compound, space group, method, result
S5Sc4Te, C2/m, DFT-r2SCAN, "κ-weighted median phonon MFP (r2SCAN, BTE, 300 K) 28.2 nm; proportion of heat-carrying phonon scattering due to four-phonon interactions in an r2SCAN BTE calculation at 300 K 7.0 %"
SbS2, C2/m, r2SCAN+rVV10, "κ-weighted median phonon MFP (r2SCAN, BTE, 300 K) 10.0 nm; average lattice thermal conductivity κL at 300 K without isotope scattering (Boltzmann transport equation, r2SCAN) 1.78 W/(m K); proportion of heat-carrying phonon scattering due to four-phonon interactions in an r2SCAN BTE calculation at 300 K 23.3 %; r2SCAN-BTE phonon thermal conductivity at 300 K, maximised over all directions 3.44 W/(m K)"